{"formula": "Sc₄Co₃Ga", "sg": "No. 123", "xc": "SOGGA11", "magnetic moment [μB per atom]": 0.1}
{"formula": "Fe3Al", "sg": "Fm-3m", "xc": "PBEsol", "magnetic moment [μB per atom]": 1.4, "experiment": "saturation moment per atom = 1.3 μB"}
{"formula": "Mn₂Co₄AlGe", "sg": "No. 123", "case": "1/1 SL", "xc": "r²SCAN", "magnetic moment [μB per atom]": 1.1}
{"formula": "FeCoPt2", "sg": "Pmm2", "xc": "LDA (VWN)", "magnetic moment [μB per atom]": 1.3}
{"formula": "Fe₂Co₂Al₃Si", "sg": "No. 123", "case": "4/4 SL", "xc": "PBEsol", "magnetic moment [μB per atom]": 0.1}
{"formula": "Pd₄NiCu₃", "sg": "No. 123", "xc": "mBEEF", "magnetic moment [μB per atom]": 0.2}
{"formula": "MnCu", "sg": "No. 47", "case": "1/1 SL", "xc": "OFR2", "remark": "doubtful", "magnetic moment [μB per atom]": 0.3}
{"formula": "MnCu₅", "sg": "No. 38", "xc": "HSE06", "remark": "not the ground state", "magnetic moment [μB per atom]": 0.7}
{"formula": "GdIr₃C", "sg": "No. 221", "xc": "PBEsol", "magnetic moment [μB per atom]": 1.4}
{"formula": "U₂AsPS₂", "sg": "No. 129", "case": "2/2 SL", "xc": "HSE06", "magnetic moment [μB per atom]": 0.8}
{"formula": "FeCoGaGe", "sg": "No. 123", "case": "2/2 SL", "xc": "r²SCAN", "magnetic moment [μB per atom]": 0.6}
{"formula": "TaNbFe₂Ni₄", "sg": "No. 123", "case": "1/1 SL", "xc": "SCAN", "magnetic moment [μB per atom]": 0.2}
{"formula": "Rb₂MnBr₂Cl₂", "sg": "No. 35", "case": "2/2 SL", "xc": "HSE06", "remark": "not the ground state", "magnetic moment [μB per atom]": 0.7}
{"formula": "MnSeTe", "case": "nanosheet, bilayer, parallel stacking, Se over Te", "xc": "mTASK", "magnetic moment [μB per atom]": 1.0}
{"formula": "MnFeCo₂Si₂", "sg": "No. 26", "case": "1/1 SL", "xc": "HSE06", "magnetic moment [μB per atom]": 1.2}
{"formula": "Nd₂InTl", "sg": "No. 123", "xc": "PBEsol", "magnetic moment [μB per atom]": 2.0}
{"formula": "Fe3Pd2Pt2Ni", "sg": "I4mm", "case": "1 + 1 superlattice", "xc": "mBEEF", "magnetic moment [μB per atom]": 1.5}
{"formula": "Rh6CoNi", "sg": "P4/mmm", "case": "1 + 1 superlattice", "xc": "PBEsol+SOC", "magnetic moment [μB per atom]": 0.5}
{"formula": "TiAg", "sg": "No. 51", "xc": "AM05", "remark": "doubtful: the result may owe much to the strain of another method's geometry", "magnetic moment [μB per atom]": 0.4}
{"formula": "Fe₄Pt₆CoNi", "sg": "No. 123", "case": "1/1 SL", "xc": "r²SCAN", "magnetic moment [μB per atom]": 1.5}
{"formula": "Fe₂Pt₂NiAuCu₂", "sg": "No. 115", "case": "1/1 SL", "xc": "LDA", "magnetic moment [μB per atom]": 0.9}
{"formula": "CoCu2", "sg": "Cmcm", "xc": "PBEsol", "magnetic moment [μB per atom]": 0.5}
{"formula": "Mn₂VSi", "sg": "No. 216", "xc": "PBEsol+SOC", "remark": "doubtful", "magnetic moment [μB per atom]": 0.3}
{"formula": "TiCo", "sg": "No. 221", "xc": "PBEsol", "remark": "doubtful", "magnetic moment [μB per atom]": 0.4}
{"formula": "Mn₂Fe₄SiGe", "sg": "No. 123", "case": "1/1 SL", "xc": "r²SCAN", "magnetic moment [μB per atom]": 1.8}
{"formula": "MnWO4", "sg": "P2/c", "xc": "mTASK", "remark": "not the ground state", "magnetic moment [μB per atom]": 0.8}
{"formula": "BaSrFeRuO6", "sg": "R-3m", "case": "2 + 2 superlattice", "xc": "PBEsol", "magnetic moment [μB per atom]": 0.6}